## orthorhombic AlBiBa2S5 in Pnma, No. 62, (010) surface plane, top layer Ba, then S, from the bulk band edges
DFT-HSE06 results
electron affinity χ: 1.13 eV

## zincblende GaSb in F-43m, No. 216, (Vac_{Ga} + Vac_{Sb}) complex
DFT-HSE06 results
net spin moment at charge 0: 0 μB
net spin moment at charge -2: 0 μB

## monoclinic TaKS5 in P21/c, No. 14, point defect As_{S}, site 4e at 0.45 0.08 0.05
r²SCAN with HSE06 band edges results
(+/0) level relative to the valence band maximum: 0.63 eV
(+/0) level's depth below the conduction band minimum: 1.79 eV
(0/-) level relative to the valence band maximum: 1.17 eV
(0/-) level's depth below the conduction band minimum: 1.25 eV

## orthorhombic Pt3Ge2 in Pnma, No. 62, (001) surface plane, top layer 2 Ge (out of Pt4Ge4), then Pt, Pt4Ge2 (out of Pt4Ge4) and Pt
DFT-r2SCAN results
azimuthally averaged tensile surface stress: 1.1 N/m

## Gd2SiO5 in C2/c, (001) surface, ending in Gd over O, from the bulk band edges
DFT-r2SCAN results
E_vac − E_VBM: 5.62 eV

## hexagonal Na3Bi in P63/mmc, (10-10) surface, ending in half a plane of Na over Na2Bi
r²SCAN+rVV10 results
γ_surf: 0.35 J m-2

## tetragonal MnMoNb6 in I4/mmm, No. 139, (101) surface plane, top layer half a plane of Mn, then Nb
DFT-r2SCAN results
perpendicular relaxation of the outermost manganese atoms away from the slab's central plane: -0.09 Å

## monoclinic ZnCdTeSe in Cc, No. 9, (010) surface plane, top layer ZnSe, then CdTe
r²SCAN+rVV10 results
γ_surf: 0.45 J m-2

## rhombohedral GaInZnO4 in R3m, No. 160, point defect Ti_{In}
r²SCAN with HSE06 band edges results
remark: further charges may be stable
ZPL energy for hole capture by the 0 charge state: 2.80 eV
dFC (hole capture, initial charge state 0): 0.75 eV
mean phonon energy of the q → q + 1 hole-capture transition with q = 0: 65 meV
lower bound on the electron–phonon coupling strength (Huang–Rhys S) for hole capture at defect charge 0: 11.7
classical hole capture barrier (q = 0): 1.39 eV
vertical emission energy for radiative hole capture by the 0 state: 2.05 eV

## δ-Sb2Te, Bi at infinite dilution
r²SCAN+rVV10 results
remark: it replaces Sb; with a chemical potential of 0.0 eV for the replaced atom
heat of solution ΔH_sol from the pure element: -0.30 eV

## α-P3N5 in C2/c, No. 15, point defect C_{N}, site 8f at 0.14 0.36 0.9
r²SCAN with HSE06 band edges results
N_unpaired (q = +1): 0.00
N_unpaired (q = 0): 1
N_unpaired (q = -1): 0.00

## hexagonal AlGaTe2 in P-6m2, No. 187, point defect Vac_{Te}, site 2i at 2/3 1/3 0.14
DFT-HSE06 results
(0/-) level relative to the valence band maximum: 0.66 eV
(0/-) level's depth below the conduction band minimum: 0.54 eV
(-/2-) level relative to the valence band maximum: 0.90 eV
(-/2-) level's depth below the conduction band minimum: 0.30 eV

## rhombohedral NiO2 in R-3m, No. 166, (0001) surface plane, top layer O, then Ni
r²SCAN+U+rVV10 results
cleavage energy: 25.0 meV/Å^2
azimuthally averaged tensile surface stress: 0.2 N/m

## orthorhombic Ti3Ba4O10 in Fmm2, No. 42, point defect C_{O}, site 8d at 0.24 0 0.27
r²SCAN with HSE06 band edges results
remark: further charges may be stable
N_unpaired (q = +4): 0.00
N_unpaired (q = 0): 2
N_unpaired (q = -1): 1
N_unpaired (q = -2): 0.00

## hexagonal GaN, (Ge_{Ga} + Ge_{Ga}) complex
DFT-r2SCAN results
association energy (Ge_{Ga}⁺ + Ge_{Ga}⁺ → (Ge_{Ga}–Ge_{Ga})²⁺, > 0 is attractive): -0.50 eV

## monoclinic Rh2Ti2SbAs in Pm, No. 6, point defect Vac_{Ti}, site 1b at 0.63 0.5 0.88
DFT-HSE06 results
remark: further charges may be stable
(2-/3-) level relative to the valence band maximum: 0.50 eV
(2-/3-) level's depth below the conduction band minimum: 1.00 eV
(3-/4-) level relative to the valence band maximum: 0.53 eV
(3-/4-) level's depth below the conduction band minimum: 0.96 eV